Calculated properties

With r2SCAN+rVV10, we obtain for CsGaH (C2/m) an exfoliation energy of 27.9 meV/Å², an exfoliation energy of 133 meV/atom, a layer states at Fermi level of 0.25 per eV per atom, a layer band overlap of 0.25 eV and a layer work function of 1.46 eV.
With r2SCAN+rVV10, we obtain for orthorhombic Sr3Pt (Cmcm) an exfoliation energy of 48.9 meV/Å², an exfoliation energy of 261 meV/atom, a layer states at Fermi level of 0.73 per eV per atom, a layer work function of 2.70 eV and a layer thickness between outermost nuclei of 4.61 Å.
With r2SCAN+rVV10, we obtain for monoclinic CeCdBr6 (C2/m) an exfoliation energy of 13.1 meV/Å², an exfoliation energy of 73 meV/atom, a layer ionisation energy of 7.48 eV, a layer electron affinity of 6.28 eV and a layer thickness between outermost nuclei of 3.90 Å.
Calculations on orthorhombic PdSe8Cl2 (Pbca) with r2SCAN+rVV10 yield an exfoliation energy of 18.6 meV/Å², an exfoliation energy of 73 meV/atom, a layer ionisation energy of 5.87 eV and a layer electron affinity of 4.18 eV.
With r2SCAN+rVV10, we obtain for C8H6FKO3 (P21/c) an exfoliation energy of 10.9 meV/Å², an exfoliation energy of 7 meV/atom, an exfoliation energy without relaxing the layer of 13.7 meV/Å², a layer ionisation energy of 6.40 eV and a layer electron affinity of 2.54 eV.
With r2SCAN+rVV10, we obtain for tetragonal Y3Ru2 (I4/mmm) an exfoliation energy of 98.0 meV/Å², an exfoliation energy of 228 meV/atom, a layer states at Fermi level of 0.71 per eV per atom, a layer work function of 3.08 eV and a layer thickness between outermost nuclei of 6.64 Å.
Calculations on tetragonal Ca3Fe2O5Br2 (I4/mmm) with r2SCAN+U+rVV10 yield an exfoliation energy of 18.4 meV/Å², an exfoliation energy of 23 meV/atom, a layer ionisation energy of 6.52 eV and a layer electron affinity of 3.86 eV.
With r2SCAN+rVV10, we obtain for triclinic Ga2CrS4 (P-1) an exfoliation energy of 16.5 meV/Å², an exfoliation energy of 27 meV/atom, a layer ionisation energy of 4.01 eV and a layer electron affinity of 3.76 eV.
Calculations on rhombohedral zirconium diselenide (ZrSe2) (R-3m) with r2SCAN+rVV10 yield an exfoliation energy of 16.6 meV/Å², an exfoliation energy of 69 meV/atom, an exfoliation energy from a better stacking of 19.0 meV/Å² and a layer ionisation energy of 5.98 eV.
With r2SCAN+rVV10, we obtain for orthorhombic Ba3ZnGa (Cmcm) an exfoliation energy of 37.6 meV/Å², an exfoliation energy of 126 meV/atom, a layer states at Fermi level of 0.63 per eV per atom, a layer work function of 2.49 eV and a layer thickness between outermost nuclei of 7.77 Å.
With r2SCAN+rVV10, we obtain for monoclinic BiSbF8 (P21/m) an exfoliation energy of 25.1 meV/Å², an exfoliation energy of 59 meV/atom and a layer ionisation energy of 9.73 eV.
Calculations on monoclinic CdGe2Br6 (C2/m) with r2SCAN+rVV10 yield an exfoliation energy of 12.5 meV/Å², an exfoliation energy of 57 meV/atom, a layer ionisation energy of 6.66 eV and a layer electron affinity of 3.70 eV.
Calculations on tetragonal LiBiO2 (P4/nmm) with r2SCAN+rVV10 yield an exfoliation energy of 25.3 meV/Å², an exfoliation energy of 37 meV/atom, a layer ionisation energy of 4.51 eV and a layer electron affinity of 2.89 eV.
With r2SCAN+rVV10, we obtain for Au2P2S6 (C2/m) an exfoliation energy of 15.9 meV/Å², an exfoliation energy of 52 meV/atom, a layer ionisation energy of 5.63 eV and a layer electron affinity of 5.51 eV.
Calculations on trigonal Y3Zr2N4 (P-3m1) with r2SCAN+rVV10 yield an exfoliation energy of 166.6 meV/Å², an exfoliation energy of 180 meV/atom, a layer states at Fermi level of 0.42 per eV per atom, a layer work function of 4.01 eV and a layer thickness between outermost nuclei of 10.80 Å.
With r2SCAN+rVV10, we obtain for rhombohedral ordered SnTe0.5Se0.5 (R3m) an exfoliation energy of 28.0 meV/Å², an exfoliation energy of 107 meV/atom, an exfoliation energy without relaxing the layer of 35.4 meV/Å² and an exfoliation energy from a better stacking of 37.7 meV/Å².